First-principles data

| crystal | symmetry | theory | remark | result |
|---|---|---|---|---|
| V₆ReSb | Pm3̄ | r²SCAN | - | shear modulus of elasticity 86 GPa; tensile modulus 227 GPa |
| TlCuZrS₃ | Cmcm | HSE | - | calculated electronic band gap 1.58 eV |
| NaLuSe2 | P-3m1 | HSE | - | calculated minimum direct band gap 3.78 eV |
| KEuTi₂O₆ | Cm | r²SCAN | - | calculated minimum direct band gap 0.36 eV |
| NaTiSi₂O₆ pyroxene | C2/c | r2SCAN+U | the magnetic order is undecided | maximum on-site magnetic moment 0.71 Bohr magnetons; saturation magnetization 0.00 T; energy of the lowest non-ferromagnetic order relative to the ferromagnetic state 0.0 meV per magnetic atom |
| CoVO₃ | Pnma | r²SCAN | - | volume 10.2 Å^3/atom |
| RaBaCo2O6 | Pmc21 | r²SCAN | - | maximum on-site magnetic moment 2.75 Bohr magnetons; saturation magnetization 0.00 T; energy of the lowest non-ferromagnetic order relative to the ferromagnetic state -291 meV per magnetic atom |
| MgB2C2 | Pnnm | AFQMC on cohesion (with the RPA's size correction) | - | E_coh (AFQMC) 5.92 eV per atom; correlation share of E_coh 26 % |